crystal  system  functional  remark  ⁷¹Ga quadrupole coupling constant (C_Q) [MHz]
underdense amorphous InGaZnO4 of density 5.53 g/cm³  Ga atom (bonded to 4 O; to 5 O without the defect; 2.31 Å from the defect) at an O vacancy (charge 0; the missing O was bonded to 2 Ga and 3 Zn; nearest metals Zn at 1.7 Å, Ga at 1.7 Å, Ga at 2.3 Å, Zn at 2.4 Å and Zn at 2.5 Å)  HSE06 on r²SCAN geometries  such values missed their lab check; a learned potential made the glass  -20.3